First-principles data

| Compound | Space group | Case | Method | Result |
|---|---|---|---|---|
| BiLaK | I4/mmm | +4.5% shear strain between [001] and [100] | DFT-PBE | electronic density of states near the Fermi level (within about 0.2 eV) 0.637 states/eV per atom; ΔE vs. the undeformed cell 2.178 meV per atom; tangential stress 0.371 GPa |
| Nb2CN | R-3m | +0.8% uniaxial strain along [0001] | WC | electronic density of states near the Fermi level (within about 0.2 eV) 0.313 states/eV per atom; mean carrier speed at the Fermi energy 7.218 10⁵ m/s |
| ordered Ta0.5Nb0.5C | R-3m | at 1.5 GPa | DFT-r2SCAN | electronic density of states near the Fermi level (within about 0.2 eV) 0.324 states/eV per atom; mean carrier speed at the Fermi energy 7.867 10⁵ m/s |
| AgInO | P4/mmm | - | DFT-PBEsol | electronic density of states near the Fermi level (within about 0.2 eV) 0.184 states/eV per atom; single-crystal elastic constant C11 92.48 GPa; single-crystal elastic constant C12 78.38 GPa; single-crystal elastic constant C13 59.23 GPa; single-crystal elastic constant C33 216.0 GPa; single-crystal elastic constant C44 2.87 GPa |